DFT results

| compound | system | theory | remark | (+2/+1) charge transition level above the VBM of Al<sub>0.25</sub>Ga<sub>0.75</sub>N [eV] |
|---|---|---|---|---|
| Al vacancy near the interface of SiO<sub>2</sub> deposited on the polar faces of Al<sub>0.25</sub>Ga<sub>0.75</sub>N | 0.6 Å into the Al0.25Ga0.75N from interface 1, the metal face, (0001), of Al0.25Ga0.75N against SiO2, at a site bonded to 3 N + 1 O | DFT-r2SCAN | one site in one model; a metastable level in HSE06; includes a wider rearrangement of the stack; the same calculation in HSE06 missed its lab check | 1.14 |